[LAK ΔSCF on r2SCAN geometries] amorphous InGaZnO4, In atom (with a share of the trapped electrons; neighbours O at 2.14, 2.32, 2.46 and 2.47 Å; nearest metal Zn at 3.04 Å; 2.65 Å from the defect) at interstitial H (charge -1; as a hydroxyl; nearest metals Zn at 2.3 Å, Zn at 2.5 Å, Zn at 2.6 Å, In at 2.7 Å and Ga at 3.3 Å) (remark: not checked against measurements; a learned potential made the glass; it may ionize in a larger cell; metals trap two of the electrons, and in HSE06 such forms are almost never as stable as charge +1; without the cell's charged background, about 0.2 eV higher per unit of positive charge): In 3d core-level binding energy shift relative to the In average in the defect-free film = -0.74 eV